Computed values

## a rearranged form of bare monoclinic ZrO2(001), after adsorbing 8.4 HBr per nm², 1.07 nm² cell
r2SCAN+rVV10 results
remark: a rebuilt layer, which a real surface needn't reach
mean Bader charge per added hydrogen atom bonded to 1 O: 0.62 e
d(H-O), mean for added H bonded to 1 O: 0.981 Å

## reconstructed, initially bare β-Si<sub>3</sub>N<sub>4</sub>(0001) surface with 1.3 HF/nm² adsorbed, surface unit cell of 1.50 nm²
r2SCAN+rVV10 results
mean Bader charge per added fluorine atom bonded to 1 Si: -0.87 e
d(F-Si), mean for added F bonded to 1 Si: 1.584 Å

## hydroxylated α-Al2O3(1-102), with 4.1 terminal OH and 4.1 bridging OH per nm², after adsorbing 3.3 HF per nm², 1.22 nm² cell
r2SCAN+rVV10 results
remark: the starting surface has a lower form
mean Bader charge per added hydrogen atom bonded to 1 O: 0.65 e
d(H-O), mean for added H bonded to 1 O: 0.988 Å

## initially bare monoclinic WO3(001), after adsorbing 2.8 HF per nm², 1.08 nm² cell
r2SCAN+rVV10 results
mean Bader charge per added hydrogen atom bonded to 1 O: 0.65 e
d(H-O), mean for added H bonded to 1 O: 0.980 Å

## Cl/GaAs(110) with 3.0 Cl atoms nm⁻² adsorbed on the originally clean surface, surface unit cell of 1.35 nm²
r2SCAN+rVV10 results
remark: a rebuilt layer, which a real surface needn't reach
mean Bader charge per added chlorine atom bonded to 1 Ga: -0.60 e
d(Cl-Ga), mean for added Cl bonded to 1 Ga: 2.161 Å

## (11-20) face of 4H-SiC, initially bare, after uptake of 1.9 F per square nanometre, surface unit cell of 1.07 nm²
r2SCAN+rVV10 results
mean Bader charge per added fluorine atom bonded to 1 Si: -0.88 e
d(F-Si), mean for added F bonded to 1 Si: 1.595 Å